With r²SCAN linear response, Monte Carlo, we obtain for BaSrCo2O5 (#47) a Néel temperature from linear-response theory of 548 K.

Calculations on TaMo2B4 (#71) with DFT (r2SCAN) yield a rigidity modulus of 215 GPa and a Young's modulus E of 528 GPa.

With a learned potential, on a structure that the potential relaxed and DFT didn't, we obtain for Al11P8 (#119) a mean atomic volume of the structure optimised with a machine-learned potential and not with DFT of 20.22 Å3/atom, a formation energy from a machine-learning potential on its own relaxed structure without DFT relaxation of -0.551 eV atom⁻¹ and a machine-learned force field energy above the hull of competing phases (MLFF-optimised geometry, not optimised by DFT) of 92 meV atom⁻¹.

With DFT (r2SCAN), we obtain for LuTaIr2 (#139) (without spin polarization) a formation energy from the elements of -0.6 eV atom⁻¹.